First-principles data

Compound; Case; Functional; Remark; Energy released per atom when isolated adatoms aggregate into the cluster (positive if exothermic) [eV]; E_detach (one atom to an isolated adatom) [eV]; ΔE per atom relative to bulk metal [eV]; Eb = (E_slab + n E_atom − E_cluster/slab)/n [eV]; Fragmentation energy, N → 3 + 2 atoms, both fragments adsorbed [eV]
5-atom Co cluster on the TiN(111) surface terminated with a monolayer of F substituting for the next N layer; most stable configuration found, no reaction with the surface; RPBE; "the same calculation in r2SCAN+rVV10 missed its lab check; rests on an intact structure that is metastable against reacting with the surface; a cluster changed between flat and heaped in this method; an idealized termination"; 1.36; 2.48; 2.23; 2.12; 3.36